DFT results

Sb₂S₃(100) (Pnma) on a Bi₂S₃(100) (Pnma) substrate by r2SCAN+rVV10 -> W_sep 0.52 J m⁻², minimum distance across the interface d_min 3.26 Å, interface dipole potential 0.00 eV
Cu(001) on B-ended ScB2(0001) (aluminium diboride structure) by r2SCAN+rVV10 -> W_sep 4.24 J m⁻², work of adhesion W_ad (at most 2γ_metal) 4.04 J m⁻², angle of contact 0 deg, equilibrium interfacial distance d_0 1.76 Å
Nb₅B₆(010) (Cmmm) on a Cu₂O(111) (Pn3̄m) substrate by r2SCAN+rVV10 (remark: this method failed a lab check: work of separation) -> W_sep 3.99 J m⁻²
BaSrTi₂O₆(110) (I4mm) [perovskite (100)] on a Ge(100) (Fd3̄m) substrate by r2SCAN+rVV10 -> W_sep 1.07 J m⁻², minimum distance across the interface d_min 1.98 Å, interface dipole potential -0.36 eV